compound, space group, method, result
SrB2O4, Cc, DFT-r2SCAN, number of electrons in occupied 2p states per B atom 1.1; mean energy of the filled boron 2p states measured from the valence band edge -4.76 eV; number of electrons in occupied 2p states per O atom 5.0; mean energy of the filled oxygen 2p states measured from the valence band edge -2.56 eV
ordered NiPdSn0.5Si0.5, #99, DFT-r2SCAN, number of electrons in occupied 3d states per Ni atom 8.9; occupied Ni 3d band centre relative to EF -2.47 eV; number of electrons in occupied 4d states per Pd atom 9.3; occupied Pd 4d band centre relative to EF -3.94 eV; number of electrons in occupied 5s states per Sn atom 1.4; occupied Sn 5s band centre relative to EF -8.74 eV